formula; symmetry; case; functional; electron effective mass [m_0]; experiment
InGaAlP3; No. 8; (100) biaxial strain, ε = +1.5%; r²SCAN; 0.14; -
stishovite (silica); -; -; LDA; 0.46; SiO2 (amorphous): electron mass = 0.5 m_e (film, tunnelling effective mass, thermally grown thin oxide, Fowler-Nordheim tunnelling)
cesium hydrogen sulfate (CsHSO4); No. 14; (100) biaxial strain, ε = -1%; PBE; 0.51; -
Ga2B2N3As; Pmm2; at 8 GPa; rev-vdW-DF2; 0.42; -